Computed values

Task: estimate the DFT (LDA) result for HgZn4SSe4 in R3m (+1% biaxial strain in the (10-10) plane).
Answer: computed E_gap 0.0 eV

Task: estimate the DFT-r2SCAN result for Ta3Mn3Ir3Al2Tl in Imm2 (-0.75% biaxial strain in the (001) plane).
Answer: a-axis lattice constant 4.319 Å, b lattice parameter 12.96 Å, c-axis lattice parameter 6.231 Å, ρ 14.69 g cm⁻³, nearest-neighbor distance averaged over all atoms 2.603 Å and smallest first-neighbour distance of aluminum 2.606 Å

Task: estimate the r²SCAN+D3(BJ) result for N2S3O in Cc (remark: without LO-TO splitting).
Answer: top zone-centre optical mode 1105 cm⁻¹

Q: What does DFT-HSE06 give for BaBeSnO4 in Cm?
A: The ΔH_f is -2.3 eV per atom.

Task: estimate the DFT-r2SCAN result for Cs2K2TiTe4 in C222 (remark: doubtful).
Answer: reciprocal of the direction-averaged inverse hole effective mass 2.102 mₑ

Task: estimate the vdW-DF2 result for CaMg2Pt2 in I4/mmm (at the lattice parameters of CaMg2Au2).
Answer: near-Fermi-level density of states (DOS, window half-width ≈ 0.2 eV) 0.372 states/eV per atom

Task: estimate the DFT-PBEsol result for Zr3Zn in I4/mmm.
Answer: in-plane ρ_0 × λ (⊥ c) 19.07 10⁻¹⁶ Ω m² and ρλ along the c-axis 23.57 10⁻¹⁶ Ω m²

Q: What does DFT-PBEsol give for Sr2SnO2SeS in Cm (+1% biaxial strain in (100), no Poisson relaxation) (remark: without LO-TO splitting)?
A: The top zone-centre optical mode is 567 cm⁻¹.

Task: estimate the RPA@r²SCAN result for LiAlC in F-43m.
Answer: ΔH_f -0.3 eV per atom

Q: What does DFT-r2SCAN give for AgIn2PSe2 in I-4m2 ((001)-plane biaxial strain: -0.5%)?
A: The cell volume per atom is 27 Å³/atom.

Task: estimate the DFT-r2SCAN result for TiRh2Ge2 in I4/mmm ((001)-plane biaxial strain: +3%).
Answer: near-Fermi-level density of states (DOS, window half-width ≈ 0.2 eV) 0.678 states/eV per atom, E(ε) − E(0) 21.89 meV/atom and average in-plane stress (tensile positive) 6.855 GPa

Q: What does WC give for wurtzite BeTe in P63mc (-0.75% biaxial strain in the (11-20) plane)?
A: The E(ε) − E(0) is 1.252 meV/atom and the average in-plane stress (tensile positive) is -1.051 GPa.